DFT results

With HSE12s, we obtain for an Ag2 Ca3(101) slab (P4/mbm) (11.4 Å slab) a density of states within about 0.2 eV of the Fermi level of 0.601 states/eV per atom.